First-principles data

With PET-OMat-S (machine-learned potential), we obtain for ScNiAs (No. 216) a bulk modulus of 106 GPa.
Calculations on CaIrRhO₆ (No. 149) with MACE-MPA-0 (machine-learned potential) yield a bulk modulus of 93 GPa.
With DFT (PBEsol), we obtain for Mg₂RhAlIn₂ (No. 12) a bulk modulus of 80 GPa.
Calculations on CuIn₂AsS₂ (No. 119) with vdW-DF2 yield a bulk modulus of 45 GPa.
With DFT (PBEsol), we obtain for Sr6GeO8 (Fm-3m) a bulk modulus of 96 GPa.
With PET-OMat-S (machine-learned potential), we obtain for CaSnN₂ (No. 122) (remark: doubtful: it relaxed to a cell whose proportions differ from the given one's by over 8%) a bulk modulus of 83 GPa.
Calculations on Sn₃PbSi₂ (No. 44) with DFT (LDA) yield a bulk modulus of 55 GPa.
Calculations on Nb₃AsP₂ (No. 43) with DFT (PBEsol) yield a bulk modulus of 194 GPa.
Calculations on SrMgZnAl₂ (No. 44) with DFT (PBEsol) yield a bulk modulus of 51 GPa.
With DFT (PBEsol), we obtain for LiRhSe₂ (No. 166) a bulk modulus of 59 GPa.
Calculations on Rb2CuBi (Cmcm) with DFT (PBEsol) yield a bulk modulus of 15 GPa.
Calculations on Mg₇HgO₈ (No. 47) with DFT (PBEsol) yield a bulk modulus of 154 GPa.
With rVV10, we obtain for HfZrSSe2Te (P1) a bulk modulus of 31 GPa.
Calculations on Zr2MnB4 (Immm) with hybrid DFT (HSE06) (remark: doubtful) yield a bulk modulus of 177 GPa.
Calculations on In₅As₄Sb (No. 160) with DFT (PBEsol) yield a bulk modulus of 52 GPa.
Calculations on Sc₃Au₂Zn (No. 123) with hybrid DFT (HSE06) yield a bulk modulus of 94 GPa.